Computed values

When the Mg_Al–N_O complex in sapphire (alumina) (charge 0, spin 1, about C1 symmetry, nucleus: Al with 5 O at 1.84 to 1.97 Å and 1 N at 1.91 Å, 1.91 Å from the atom with the most spin) is calculated with HSE06 (remark: the isotropic part lacks core polarization), the principal ²⁷Al hyperfine coupling of smallest magnitude is -17.2 MHz, the intermediate-magnitude principal value of the ²⁷Al hyperfine tensor is -21.4 MHz and the principal ²⁷Al hyperfine coupling of largest magnitude is -21.4 MHz.
When S on N's site next to Zn on Al's site in wurtzite AlN [P63mc] (charge +1, spin 1/2, about Cs symmetry, nucleus: Al with 4 N at 1.89 Å, 2.87 Å from the atom with the most spin) is calculated with HSE06 (remark: the isotropic part lacks core polarization), the principal ²⁷Al hyperfine coupling of smallest magnitude is 6.42 MHz, the intermediate-magnitude principal value of the ²⁷Al hyperfine tensor is 6.43 MHz and the principal ²⁷Al hyperfine coupling of largest magnitude is 7.63 MHz.